Computed values

[PET-OMat-S (machine-learned potential)] AlMn2Mo (P4/mmm): elastic stiffness coefficient c44 = 84.67 GPa, Poisson's ratio from the Hill-averaged bulk and shear moduli = 0.298, longitudinal wave velocity of the polycrystalline aggregate = 6.627 km s⁻¹, polycrystalline transverse sound velocity = 3.556 km s⁻¹, Θ_D (elastic) = 504.9 K
[r²SCAN] Zn3AsBr2I (Pm), neutral I-on-Br antisite (2-fold site), 28-atom cell: mean radial shift ⟨Δr⟩ of the defect's first neighbours (negative if inward) = 0.057 angstrom, maximum host-atom displacement Δr_max = 0.105 angstrom
[r²SCAN] Al2N2TaTi3 (P3m1), neutral Ta-on-Ti antisite (site 2 of 3), 32-atom supercell: electronic DOS in a window of about ±0.4 eV centered on the Fermi energy = 0.384 states/eV per atom
[HSE] yttrium tantalate (YTaO4) (Pmn21), (100)-oriented surface, 3.5 Å thin film: EA = 1.59 eV